{"formula": "V8Ga4BC3", "sg": "R3m", "case": "-1.6% biaxial strain in the (0001) plane", "xc": "PBEsol", "density of states within about 0.4 eV of the Fermi energy [states/eV per atom]": 0.492, "elastic strain energy [meV atom⁻¹]": 6.999, "half-trace of the in-plane stress tensor (compression negative) [GPa]": -5.931}
{"formula": "intermetallic CoNi12Ag3", "sg": "P4/mmm", "xc": "PBEsol", "density of states within about 0.4 eV of the Fermi energy [states/eV per atom]": 1.448, "spin polarization around the Fermi energy [%]": -55.52, "largest on-site spin moment [μB]": 1.802}
{"formula": "YScZnIn", "sg": "P4/nmm", "xc": "PBEsol", "density of states within about 0.4 eV of the Fermi energy [states/eV per atom]": 0.682, "energy relative to the ordered F-43m structure [meV atom⁻¹]": -11.66}
{"formula": "Si6Sn5", "sg": "C2/c", "xc": "HSE06", "density of states within about 0.4 eV of the Fermi energy [states/eV per atom]": 0.396}
{"formula": "Zr2TiCrN4 (zirconium titanium chromium nitride)", "sg": "Imma", "xc": "r2SCAN", "density of states within about 0.4 eV of the Fermi energy [states/eV per atom]": 0.389, "spin polarization around the Fermi energy [%]": 5.29, "largest on-site spin moment [μB]": 2.533}
{"formula": "AgCu2O4 (silver copper oxide)", "sg": "Imma", "case": "-1% biaxial strain in the (010) plane", "xc": "r2SCAN", "density of states within about 0.4 eV of the Fermi energy [states/eV per atom]": 0.433, "elastic strain energy [meV atom⁻¹]": 1.391, "half-trace of the in-plane stress tensor (compression negative) [GPa]": -1.418}
{"formula": "MnFe6Ge6", "sg": "P6/mmm", "case": "-1% uniaxial strain along [11-20]", "xc": "r2SCAN", "density of states within about 0.4 eV of the Fermi energy [states/eV per atom]": 0.446, "spin polarization around the Fermi energy [%]": -22.43, "largest on-site spin moment [μB]": 3.936, "elastic strain energy [meV atom⁻¹]": 1.054, "uniaxial stress (tension positive) [GPa]": -2.355}
{"formula": "PtNi3Si4", "sg": "Cmc21", "case": "+2.25% shear strain between [100] and [010]", "xc": "SCAN", "density of states within about 0.4 eV of the Fermi energy [states/eV per atom]": 0.277}
{"formula": "Pd3TaTeSe7", "sg": "Pm", "case": "+2.4% uniaxial strain along [001]", "xc": "HSE06+D3(BJ)", "density of states within about 0.4 eV of the Fermi energy [states/eV per atom]": 0.298, "elastic strain energy [meV atom⁻¹]": 2.889, "uniaxial stress (tension positive) [GPa]": 1.923}
{"formula": "TiVSn2S8 (titanium vanadium tin sulfide)", "sg": "P-3m1", "xc": "PBEsol+SOC", "density of states within about 0.4 eV of the Fermi energy [states/eV per atom]": 0.331, "largest on-site spin moment [μB]": 1.178, "magnitude of the largest atomic orbital magnetic moment [μB]": 0.016}
{"formula": "AlGa2N2Sb", "sg": "P63mc", "case": "at 1.5 GPa", "xc": "r2SCAN+rVV10", "remark": "doubtful", "density of states within about 0.4 eV of the Fermi energy [states/eV per atom]": 0.177}
{"formula": "intermetallic MnAu2Al", "sg": "Pmmm", "xc": "PBEsol", "density of states within about 0.4 eV of the Fermi energy [states/eV per atom]": 0.484, "G_VRH [GPa]": 29.66, "Hill-averaged Young's modulus [GPa]": 83.17, "frequency of the highest optical mode at Γ in the computed cell [cm^-1]": 248.5, "largest on-site spin moment [μB]": 3.732, "νH": 0.402}
{"formula": "Ta4Ti4TeSe3", "sg": "I4mm", "xc": "BEEF-vdW", "density of states within about 0.4 eV of the Fermi energy [states/eV per atom]": 0.659}
{"formula": "intermetallic NbMoAl6", "sg": "Cmmm", "xc": "LDA", "density of states within about 0.4 eV of the Fermi energy [states/eV per atom]": 0.361}
{"formula": "intermetallic SrCaAgMg", "sg": "P-1", "xc": "HSE06", "density of states within about 0.4 eV of the Fermi energy [states/eV per atom]": 0.598}
{"formula": "intermetallic Sc8Fe3RuPd4", "sg": "I4/mmm", "case": "at 9 GPa", "xc": "TM", "density of states within about 0.4 eV of the Fermi energy [states/eV per atom]": 0.349}
{"formula": "SrCuO6I", "sg": "P312", "xc": "mBEEF", "density of states within about 0.4 eV of the Fermi energy [states/eV per atom]": 0.552}
{"formula": "Al4Ti8CN3", "sg": "P-3m1", "case": "-1% uniaxial strain along [1-100]", "xc": "r2SCAN", "density of states within about 0.4 eV of the Fermi energy [states/eV per atom]": 0.416, "elastic strain energy [meV atom⁻¹]": 1.320, "uniaxial stress (tension positive) [GPa]": -3.078}
{"formula": "Sc5SiSe4S", "sg": "C2/m", "case": "-3% biaxial strain in the (001) plane, other dimensions held", "xc": "LDA", "density of states within about 0.4 eV of the Fermi energy [states/eV per atom]": 0.233}
{"formula": "Zr3GeP", "sg": "Cmcm", "xc": "PBEsol", "density of states within about 0.4 eV of the Fermi energy [states/eV per atom]": 0.587}
{"formula": "MnPb4", "sg": "Fmmm", "case": "-1% biaxial strain in the (001) plane", "xc": "PBEsol", "remark": "not the ground state; doubtful: the average over energy may be far from the value at the Fermi level itself, and can even change the other way", "density of states within about 0.4 eV of the Fermi energy [states/eV per atom]": 0.646}
{"formula": "zirconium dodecaboride", "sg": "Fm-3m", "case": "+1% biaxial strain in the (001) plane", "xc": "HSE06", "density of states within about 0.4 eV of the Fermi energy [states/eV per atom]": 0.087, "elastic strain energy [meV atom⁻¹]": 2.640, "half-trace of the in-plane stress tensor (compression negative) [GPa]": 5.429}
{"formula": "Sc3FeS6", "sg": "R-3", "xc": "optB88-vdW", "density of states within about 0.4 eV of the Fermi energy [states/eV per atom]": 0.453, "spin polarization around the Fermi energy [%]": -55.98, "largest on-site spin moment [μB]": 3.515}
{"formula": "Sn9Si7 (tin silicide)", "sg": "P3m1", "case": "-1.5% biaxial strain in the (0001) plane", "xc": "r2SCAN", "density of states within about 0.4 eV of the Fermi energy [states/eV per atom]": 0.161, "elastic strain energy [meV atom⁻¹]": 5.042, "half-trace of the in-plane stress tensor (compression negative) [GPa]": -1.930}
{"formula": "HfNb2Pd15Si3 (hafnium niobium palladium silicide)", "sg": "Cmmm", "xc": "BEEF-vdW", "density of states within about 0.4 eV of the Fermi energy [states/eV per atom]": 0.649}
{"formula": "Co2NiIn3", "sg": "I4/mmm", "case": "I4/mmm order with 56% unlike pairs", "xc": "PBEsol+SOC", "density of states within about 0.4 eV of the Fermi energy [states/eV per atom]": 0.720, "largest on-site spin moment [μB]": 0.663, "magnitude of the largest atomic orbital magnetic moment [μB]": 0.058, "energy relative to the ordered P4/mmm structure [meV atom⁻¹]": 2.852}
{"formula": "intermetallic NbPd6Cu", "sg": "Amm2", "xc": "HSE06", "density of states within about 0.4 eV of the Fermi energy [states/eV per atom]": 0.470}
{"formula": "TiBi4", "sg": "Ibam", "xc": "HSE06+D3(BJ)", "density of states within about 0.4 eV of the Fermi energy [states/eV per atom]": 0.455}
{"formula": "NpGa6", "sg": "P4/mmm", "xc": "PBEsol+SOC", "density of states within about 0.4 eV of the Fermi energy [states/eV per atom]": 1.240, "largest on-site spin moment [μB]": 4.303, "magnitude of the largest atomic orbital magnetic moment [μB]": 4.361}
{"formula": "BaNb5O8 (barium niobium oxide)", "sg": "P4/m", "xc": "mBEEF", "density of states within about 0.4 eV of the Fermi energy [states/eV per atom]": 0.164}
{"formula": "CuGa4MnSe8 (copper gallium manganese selenide)", "sg": "R3m", "xc": "r2SCAN", "density of states within about 0.4 eV of the Fermi energy [states/eV per atom]": 0.167, "spin polarization around the Fermi energy [%]": 78.52, "largest on-site spin moment [μB]": 4.050}
{"formula": "Pt2GeSn", "sg": "Pmmn", "xc": "LDA", "density of states within about 0.4 eV of the Fermi energy [states/eV per atom]": 0.410}